- Hf0.5Zr0.5O2, polar orthorhombic Pca21 structure, O sublattice 3.12% vacant with no charge compensation, (001) film at -2% biaxial strain, one quasi-random Hf16Zr16O62 cell, uniform polarization reversal with oxygen crossing the cation planes, through Pbcm: DFT-r2SCAN (remark: the same calculation in r2SCAN+rVV10 missed its lab check; real films switch at far lower fields) intrinsic switching field from the maximum slope of the energy path, forward 18.6 MV/cm, ideal coercive field from the steepest point of the switching energy profile, backward 18.4 MV/cm
- wurtzite AlN co-doped with Zn (16.7% of cation sites) and Hf (16.7% of cation sites), (0001) film at +1% biaxial strain, one quasi-random Al32Zn8Hf8N48 cell, uniform polarization reversal through the layered hexagonal structure: DFT-r2SCAN (remark: the same calculation in r2SCAN+rVV10 missed its lab check; real films switch at far lower fields) intrinsic switching field from the maximum slope of the energy path, forward 23.9 MV/cm, ideal coercive field from the steepest point of the switching energy profile, backward 23.5 MV/cm